r2SCAN run on amorphous Ga-Zn-O with Ga:Zn = 2:1, O atom (bonded to 3 Ga; 3.10 Å from the defect) at an O vacancy with one H 2.6 Å away (charge -1; as H on metal; the missing O was bonded to 3 Ga; the metals nearest to the vacant site are Ga at 1.4 Å, Ga at 1.6 Å, Ga at 2.2 Å, Ga at 3.4 Å and Zn at 3.4 Å) (remark: not checked against measurements; a learned potential made the glass; metals trap two of the electrons; without the cell's charged background, about 0.2 eV higher per unit of positive charge; with the core hole its sign may differ) finished: O 1s binding energy shift in the initial-state approximation, relative to the O mean in the pristine film = 0.18 eV, initial-state O 1s core-level binding energy shift relative to the same atom in the defect-free structure = -0.39 eV
r2SCAN molecular dynamics run on hydroxylated monoclinic HfO2(-111), 2.3 terminal and 2.3 bridging OH groups per square nanometre, after 3.1 OH-to-chlorine exchanges per square nanometre, one impact of a neutral 50 eV Ar atom, perpendicular incidence, aimed 0.1 Å off the highest Hf atom, path 1.87 Å from O (at the top) and 0.10 Å from Hf (1.0 Å below the top), substrate at 0 K (remark: the pseudopotentials make the closest collision's repulsion too high; one trajectory, not a mean) finished: Ar projectile depth at deepest penetration (from the topmost host atom, positive downward) = -0.34 Å, smallest projectile–Cl internuclear distance during the collision = 2.45 Å, smallest projectile–H internuclear distance during the collision = 2.25 Å, smallest projectile–Hf internuclear distance during the collision = 1.38 Å, smallest projectile–O internuclear distance during the collision = 2.01 Å
DD-r2SCAN run on ordered Hf0.5Zr0.5O2 [Pc], point defect S_O, O site, CN = 2 Hf + 1 Zr, ⟨d⟩ = 2.11 Å, M = 1 μB (q = +3) and 0 μB (q = +2), metastable geometry for q = +3 (remark: one charge is never the lowest (negative U); the host also self-traps holes; such barriers missed their lab check, and real ones can be far lower) finished: ΔEb for hole capture, q = +2 (classical, from potential energy curves along the configuration coordinate) = 0.01 eV, Marcus activation energy for hole capture by the defect in charge state +2 = 0.03 eV
optB86b-vdW on r2SCAN geometries run on TiTaN2 [I41/amd], point defect Ga_Ti, ordered alloy (remark: not checked against measurements) finished: heat of solution of gallium (references: bulk Ga and bulk Ti) = 4.20 eV
PBEsol on rescaled r2SCAN geometries run on Ta2Si [I4/mcm], unsupported 0.29-nm-thick nanosheet with (110) faces, made, 3-atomic-layer slab, both surfaces Ta-terminated, unrelaxed spacing of 0.75 Å to the subsurface Si layer, T = 300 K, transport along [1-1-1] (remark: not checked against measurements; the relaxation wasn't fully converged; functionals differ widely on its moments) finished: conductance per unit width in the ballistic limit = 4.58 G₀/nm, ballistic conductance per unit cross-sectional area = 1.23 ×10¹⁵ S/m², ballistic conductance per area normalized to the bulk value = 2.77, ratio of electrical conductivity to that of the bulk for a common constant relaxation time = 2.89
RPBE on r2SCAN geometries run on Ru2Al3 [I4/mmm], vacancy-assisted tantalum migration, initial Ta substitution on the Ru sublattice with an Ru vacancy, most stable pair places Ta on an Al site, chemical-potential bounds set by the pure elements or zero vacancy formation energy, no other compounds considered (remark: the same calculation in r2SCAN missed its lab check; an upper bound; diffusion in real samples may be far faster) finished: Ea for diffusion, equilibrium cv, Ru-rich = 5.21 eV, Ea for diffusion, equilibrium cv, Al-rich = 3.52 eV
PBEsol ΔSCF on HSE06 geometries run on a-HfO2 on a-In3GaZn2O8, O atom (bonded to 2 Hf at 1.97 to 2.04 Å and 1 Zn at 2.08 Å; 2.5 Å from the defect's centre; 1.6 Å into the amorphous HfO2 from the interface) at interstitial O (charge -2; 0.7 Å into the amorphous HfO2 from the interface) in a stack (remark: atoms' shifts narrowly missed their lab check; one small model of the interface; includes a wider rearrangement of the stack) finished: O 1s XPS peak shift toward higher binding energy from the average position inside the amorphous HfO2 before the defect is introduced = -0.90 eV, O 1s ΔBE (initial-state part, ref. mean BE inside a-HfO2 without the defect) = -0.81 eV, O 1s binding energy shift arising from final-state effects, relative to the average line inside the amorphous HfO2 in the absence of the defect = -0.09 eV
r2SCAN run on a-InGaZnO (In:Ga:Zn = 1:4:1), Ga atom (bonded to 4 O; 2.76 Å from the defect) at an O vacancy (charge +2; the missing O was bonded to 2 Ga and 1 Zn; nearest metals Ga at 2.1 Å, Ga at 2.4 Å, Ga at 2.8 Å, Ga at 3.0 Å and Zn at 3.2 Å) (remark: such values missed their lab check; a learned potential made the glass) finished: quadrupole interaction constant C_Q of the ⁷¹Ga nucleus = 13.7 MHz, EFG tensor asymmetry = 0.09
r2SCAN+rVV10 run on polar orthorhombic (Pca21) HfO2 with La on 3.12% of the cation sites and H on 1.56% of the anion sites, stress-free, one quasi-random Hf31LaO63H cell, uniform polarization reversal through the tetragonal structure (remark: not checked against measurements) finished: polarisation switching barrier = 85.8 meV per formula unit, energy difference between the reversed and initial states at fixed dopant positions = 13.5 meV per formula unit, switched charge density along c divided by two (Ps) = 51.5 μC/cm2
binary-encounter-Bethe (BEB) theory on G0W0 levels//ωB97X-D3(BJ) run on gaseous Ga(vinyl)2, name: divinylgallium (remark: not checked against measurements) finished: k_ion (Maxwellian electrons, kBT = 2 eV) = 7.4e-16 m³/s, k_ion (Maxwellian electrons, kBT = 3 eV) = 4.5e-15 m³/s, k_ion (Maxwellian electrons, kBT = 5 eV) = 2.4e-14 m³/s, k_ion (Maxwellian electrons, kBT = 10 eV) = 1.1e-13 m³/s
ωB97M-V/SMD//B3LYP-D4 run on H3PO4-promoted Si–O hydrolysis in water of Si(CH3)3-OH (a cluster model of low-k organosilicate glass), extra explicit waters: 3, etchant: 1 M, mechanism: associative (remark: this method missed its lab check) finished: electronic complexation energy (reactant complex minus separated reactants) = -33.8 kJ mol⁻¹, electronic energy of the first transition structure (Si–O formation accompanied by H transfer) measured from the reactants at infinite separation = 15.4 kJ mol⁻¹, adduct-intermediate electronic energy measured from the reactants at infinite separation = 11.6 kJ mol⁻¹, electronic energy of the second transition state (Si–O bond breaking with hydrogen transfer) with respect to the isolated reactants = 15.8 kJ mol⁻¹, E_elec(PC) rel. to isolated reactants = -37.7 kJ mol⁻¹
rev-vdW-DF2 run on NH2/H-terminated Si(100)-(2×1) (one of each per dimer, all NH2 on the same side of the dimer row), band of the bend of NH bonded to Hf and Si (mixed with the N-C stretch of CH3 bonded to N; 2 modes per cell) at the reacting site after the step N-H* + Hf(NEtMe)4 → N-Hf(NEtMe)3* + HNEtMe, cell area 1.2 nm² (remark: not checked against measurements; the product may have lower forms) finished: IR intensity per cell with the field normal to the surface = 48 km/mol
LAK on r2SCAN geometries run on amorphous Ga-Zn-O with Ga:Zn = 1:2, Ga atom (bonded to 4 O; 3.77 Å from the defect) at an O vacancy (charge 0; the missing O was bonded to 1 Ga and 3 Zn; nearest metals Zn at 1.5 Å, Ga at 1.7 Å, Zn at 2.2 Å, Zn at 2.2 Å and Zn at 3.3 Å) (remark: such values missed their lab check; a learned potential made the glass) finished: quadrupole interaction constant C_Q of the ⁷¹Ga nucleus = 17.1 MHz
r2SCAN+rVV10//rev-vdW-DF2 run on CHOH on Ir(100) (remark: the same calculation in rev-vdW-DF2 missed its lab check) finished: formation energy (gas-phase references: CH4, H2O, H2) = 0.66 eV
optB88-vdW//rev-vdW-DF2 run on reaction Cu(hfac)(cod)(g) + 3/2 Al(CH3)2Cl(g) + 7/3 H2(g) → CuAl(s) + 1/2 AlCl3(g) + cod(g) + 7/3 C2H2(g) + 2 CO(g) + 4/3 CH3(g) + 6 HF(g), cod: 1,5-cyclooctadiene, hfac: hexafluoroacetylacetonate (remark: this method missed its lab check, putting depositions too far uphill) finished: electronic reaction energy ΔEr = 7.39 eV, reaction free energy ΔG(T = 200 °C, pi = 1 bar for each gas) = 0.98 eV, reaction free energy ΔG(T = 300 °C, pi = 1 bar for each gas) = -0.29 eV, reaction free energy ΔG(T = 400 °C, pi = 1 bar for each gas) = -1.55 eV
LAK on r2SCAN geometries run on amorphous In-Zn oxide (In:Zn = 1:2), O atom (bonded to 1 In and 3 Zn; 2.89 Å from the defect) at an O vacancy (charge +2; the missing O was bonded to 1 In and 3 Zn; nearest metals Zn at 2.3 Å, In at 2.4 Å, Zn at 2.8 Å, Zn at 2.9 Å and Zn at 3.0 Å) (remark: such values missed their lab check; a learned potential made the glass) finished: C_Q (e²qQ/h) of ¹⁷O = 0.78 MHz